Simulation summary

Si(100)-2×1 with the dangling bond of every dimer atom saturated by one H, etch step (*Si)2(*SiH)SiH + HCl(g) → (*Si)(*SiH)SiHCl + *SiH (HCl breaking the Si-Si back bond; biaxially strained by +2%), lateral cell size: 1.23 nm² by HSE06-D3(BJ)//r²SCAN+rVV10 (remark: r2SCAN+rVV10 missed its lab check on barriers) → energy barrier from the adsorbed reactants to the transition state 1.35 eV, E(TS) − E(separated reactants) 1.11 eV, backward barrier 1.40 eV, effective barrier (largest energy rise from an earlier to a later state along the pathway) 1.35 eV
amorphous SiO2 with 4.1 OH per nm², etch step (*O)2SiF2 + CH2F2(g) → (*O)SiF3 + *OCH2F (CH2F2 breaking the Si-O back bond; once the site has reacted with 1 HF), at the Si that starts bonded to F at 1.57, F at 1.58, O at 1.60 and O at 1.61 Å, whose 1.61 Å bond breaks, 1.45 nm² cell by HSE06-D3(BJ)//r²SCAN+rVV10 with a ωB97M-V cluster correction (remark: r2SCAN+rVV10 missed its lab check on barriers; one patch of a glass that a learned potential made; one site of one small amorphous model; the surface is metastable, as it has a lower form) → energy barrier from the adsorbed reactants to the transition state 2.49 eV, E(TS) − E(separated reactants) 2.04 eV, backward barrier 2.44 eV